bare W(110) versus amorphous Si3N4 with 4.3 NH2 and 4.3 NH per nm², initial uptake of MoF6 after the inhibitor bis(dimethylamino)dimethylsilane (100 Pa; a layer with a one-molecule gap in each cell wherever it stays), precursor at 10 Pa
functional: transition-state theory on optB88-vdW//r2SCAN+rVV10 (no better than guessing on published processes)
remark: r2SCAN+rVV10 missed its lab check on sticking probabilities; first steps on ideal surfaces, not a film's selectivity; one patch of a glass that a learned potential made; the slab has a lower form; this approach missed its lab check on selectivity; uptake on W(110) may be too high
orders of magnitude by which uptake on W(110) is faster than on Si3N4 at 250 °C: 0.5
orders of magnitude by which uptake on W(110) is faster than on Si3N4 at 400 °C: 1.8